diamond (C), substitutional In dopant (In_{C}), charge +1, spin 1, about C3v symmetry, nucleus: C with 3 C at 1.50 Å and 1 In at 1.88 Å, 3.14 Å from the atom with the most spin; HSE; isotropic ¹³C hyperfine coupling constant: -4.47 MHz; axial component b of the carbon-13 hyperfine tensor (A∥ = a + 2b): -0.92 MHz; ∫(ρ↑ − ρ↓) dV over the atom's Voronoi cell: 0.000 electrons; s-orbital spin population in the atom's PAW sphere: -0.001 electrons; site-projected net spin of p character (PAW sphere): -0.001 electrons
4H-SiC (P63mc), Pt on Si's site, 4H polytype, charge +1, spin 1/2, on the hexagonal site of Si, about Cs symmetry, nucleus: C with 4 Si at 1.87 to 1.89 Å, 4.77 Å from the atom with the most spin, mean of 2 alike; PBEsol on HSE06 geometries; isotropic ¹³C hyperfine coupling constant: 13.1 MHz; axial component b of the carbon-13 hyperfine tensor (A∥ = a + 2b): 1.99 MHz; ∫(ρ↑ − ρ↓) dV over the atom's Voronoi cell: 0.020 electrons
α-Al2O3 (R-3c), C on Al's site next to a vacancy of Al, charge 0, spin 1, about C1 symmetry, nucleus: C with 3 O at 1.28 to 1.29 Å, part of the defect, 6.87 Å from the atom with the most spin; r²SCAN on HSE06 geometries (remark: the ground state is unsure; in a test radical the isotropic part was over 25% off the all-electron value); isotropic ¹³C hyperfine coupling constant: -0.02 MHz; axial component b of the carbon-13 hyperfine tensor (A∥ = a + 2b): 0.31 MHz
wurtzite AlN (P6₃mc), Ga-C pair (Ga_{Al}–C_{N}), charge +1, spin 1, about C1 symmetry, nucleus: C with 3 Al at 1.98 to 2.15 Å and 1 Ga at 2.00 Å, part of the defect and with the most spin; HSE; isotropic ¹³C hyperfine coupling constant: 19.4 MHz; axial component b of the carbon-13 hyperfine tensor (A∥ = a + 2b): -28.9 MHz; ∫(ρ↑ − ρ↓) dV over the atom's Voronoi cell: 1.220 electrons; s-orbital spin population in the atom's PAW sphere: 0.028 electrons; site-projected net spin of p character (PAW sphere): 0.636 electrons